With PBE+D3, we obtain for a neutral native Al interstitial in Al2TeSe (R3m) (28-atom host supercell, chemical potentials taken from the elemental phases) (remark: doubtful: it includes the strain energy of another functional's geometry) a formation enthalpy of 2.02 eV.

With SevenNet-0 (machine-learned potential), we obtain for a neutral Rh vacancy (11-fold site) in Rh3Si2 (P-3m1) (under -1% of biaxial strain in the (0001) plane, 30-atom cell, Si-rich) a formation enthalpy of 0.03 eV.